{"formula": "bare bixbyite Y2O3(111)", "case": "ligand transfer O* + BBr3 → O-BBr2* + Br*, which hands Br to a top Y atom (originally bonded to 5 O), 1.94 nm² cell", "xc": "rev-vdW-DF2//r2SCAN+rVV10", "remark": "not checked against measurements; the ligand ends on another atom", "lowest reaction energy found among the sites, separated reactants to product [eV]": -4.02}
{"formula": "Si2H6* → 2 SiH3* on Si-terminated NbSi2(10-12) with 7.8 CH3O/nm² preadsorbed", "case": "periodic surface cell of 1.53 square nanometres", "xc": "RPBE//rev-vdW-DF2", "remark": "not checked against measurements; the surface itself rearranges; an adsorbed state may be short-lived; it may split as it lands; the layer rearranges into a higher form than its reference, and a lower one may exist", "ΔrE for separately adsorbed species [eV]": 1.47}
{"formula": "Ta(CH3O)5(NH3)* → Ta(CH3O)4(NH3)* + CH3O* on the N-terminated ε-TaN(10-11) surface", "xc": "r2SCAN+rVV10//rev-vdW-DF2", "remark": "this method puts whole depositions too far uphill", "ΔrE for separately adsorbed species [eV]": -1.73}
{"formula": "(100) LiF", "case": "ligand transfer F* + Ga(NMe2)3 → NMe2* + GaF(NMe2)2, which hands NMe2 to a top Li atom (originally bonded to 5 F), in-plane supercell area: 1.18 nm2", "xc": "ωB97M-V//r2SCAN+rVV10", "remark": "not checked against measurements; the product has a lower form", "E_rxn, isolated reactants to isolated products [eV]": 3.17}
{"formula": "reaction Hf(MeCp)(NH3)* → Hf(NH3)* + (MeCp)* on Hf/N-terminated HfN(100)", "xc": "optB88-vdW//rev-vdW-DF2", "remark": "this method puts whole depositions too far uphill", "ΔrE for separately adsorbed species [eV]": 0.76}
{"formula": "F-terminated Si0.5Ge0.5(100)-(2×1) with one F per dimer atom", "case": "etch step (*Ge)(*GeF)(*Si)SiF + H(g) → (*Ge)(*GeF)SiHF + *Si• (H• breaking the Si-Si back bond), at a site with one Si that starts bonded to F at 1.59, Si at 2.35, Ge at 2.39 and Ge at 2.47 Å, whose 2.35 Å bond breaks, 1.22 nm² cell", "xc": "RPBE//r2SCAN+rVV10", "remark": "not checked against measurements; one random arrangement of the alloy", "energy of the product state with respect to the non-interacting reactants [eV]": -1.00, "product energy relative to the separated reactants at the best site found [eV]": -1.08}
{"formula": "elementary step *H2O + *O → 2 *OH on the Al-terminated (10-11) surface of Ni2Al3", "xc": "r2SCAN+rVV10//rev-vdW-DF2", "remark": "not checked against measurements", "ΔrE for separately adsorbed species [eV]": -0.78}
{"formula": "dissociation of Si2H6* into SiH3SiH2* and H* on the Si-terminated (112) surface of tetragonal WSi2 precovered with 9.6 Si/nm²", "case": "periodic surface cell of 1.24 square nanometres", "xc": "rev-vdW-DF2", "remark": "not checked against measurements; the surface itself rearranges", "ΔrE for separately adsorbed species [eV]": -0.75}
{"formula": "cleavage of CCCHCCF* into CCCHCC* and F* on the Al/Cu-terminated (101) surface of θ-phase CuAl2", "xc": "RPBE//rev-vdW-DF2", "remark": "not checked against measurements", "ΔrE for separately adsorbed species [eV]": -1.47}
{"formula": "otherwise bare Ge(001)-(2×1)", "case": "reaction Br* + H* → HBr(g) (recombinative desorption) at facing atoms of two dimer rows (Ge-Br and Ge-H), 2.56 nm² simulation cell", "xc": "rev-vdW-DF2//r2SCAN+rVV10", "remark": "not checked against measurements", "energy change of reaction, final state = separated products [eV]": 1.51}
{"formula": "loss of one I atom from adsorbed CH3CH2I to the Rh(111) surface, leaving C2H5* and I*, at a CO precoverage of 9.9 per nm²", "case": "periodic surface cell of 1.01 square nanometres", "xc": "RPBE//rev-vdW-DF2", "remark": "not checked against measurements", "ΔrE for separately adsorbed species [eV]": 0.53}
{"formula": "Ir(cod)* ⟶ Ir(cyclo[CCH2CH2CHCHCH2CH2CH])* + H* over iridium(100)", "case": "cod: 1,5-cyclooctadiene", "xc": "RPBE//rev-vdW-DF2", "remark": "this method puts whole depositions too far uphill", "ΔrE for separately adsorbed species [eV]": 0.33}